Calculated properties

compound; symmetry; system; theory; remark; result
α-quartz SiO2; P3_221, #154; carbon-for-silicon substitution paired with an interstitial hydrogen atom, C1 geometry, q = -1; r²SCAN; -; "C–H bond length at the defect 1.091 Å; total spin magnetic moment 0 Bohr magnetons"
bare Ir(111) slab; -; "C atom (in C10H8Ru; bonded to H, 2 C and Ru; C-C 1.42 to 1.45 Å, C-Ru 2.21 Å; one of 4 alike) of reacted RuCp2 (split into C10H8Ru (on Ir) and 2 × H (on Ir)), coverage 0.98 × 10¹⁴ cm⁻²"; r2SCAN+rVV10; other products may be lower; "bond length d(C-H) 1.08 Å; vertical offset Δz from the highest non-H atom of the pre-adsorption surface 2.9 Å"
bare β-Si3N4(0001); -; "C atom (in CH3; bonded to 3 H, and to Si of the surface; one of 2 alike) of reacted AlMe2Cl (split into Al (on N), 2 × CH3 (on Si) and Cl (on Si)), coverage 0.67 per nm²"; r2SCAN+rVV10; "the surface is metastable, as it has a lower form; other products may be lower"; "bond length d(C-H) 1.09 Å; adsorbate–substrate bond distance d(C–Si) 1.87 Å; vertical offset Δz from the highest non-H atom of the pre-adsorption surface 1.4 Å"
Ru(0001) with a quarter monolayer of atomic oxygen adsorbed at hcp hollows in a (2×2) arrangement; -; "C atom (in C2H6Al; bonded to 3 H and Al) of reacted AlMe3 (split into C2H6Al (on O and Ru) and CH3 (on Ru)), coverage 0.99 × 10¹⁴ cm⁻²"; r2SCAN+rVV10; other products may be lower; "bond length d(C-H) 1.09 Å; bond length d(C-Al) 1.95 Å; vertical offset Δz from the highest non-H atom of the pre-adsorption surface 2.7 Å"
gaseous benzene (C6H6); -; "C atom (bonded to H and 2 C; one of 6 alike), free gas-phase molecule"; r2SCAN+rVV10; -; "bond length d(C-H) 1.08 Å; bond distance R(C–C) 1.39 Å"
clean amorphous InGaZnO4; -; "C atom (in C2H5S; bonded to 3 H and C) of reacted EtSH (split into C2H5S (on Zn) and H (on O)), coverage 0.86 × 10¹⁴ cm⁻²"; r2SCAN+rVV10; "one small patch, and a learned potential made the glass; other products may be lower"; "bond length d(C-H) 1.09 Å; bond distance R(C–C) 1.51 Å; vertical offset Δz from the highest non-H atom of the pre-adsorption surface 1.1 Å"
2×1-reconstructed Si(100) slab with both atoms of every dimer singly F-terminated; -; "C atom (bonded to 3 H and N; one of 2 alike) of intact adsorbed HNMe2, coverage 0.85 × 10¹⁴ cm⁻²"; r2SCAN+rVV10; -; "bond length d(C-H) 1.09 Å; bond length d(C-N) 1.49 Å; vertical offset Δz from the highest non-H atom of the pre-adsorption surface 0.4 Å"
gaseous tert-butanol (tBuOH); -; "C atom (bonded to 3 H and C; one of 3 alike), isolated molecule"; r2SCAN+rVV10; -; "bond length d(C-H) 1.09 Å; bond distance R(C–C) 1.53 Å"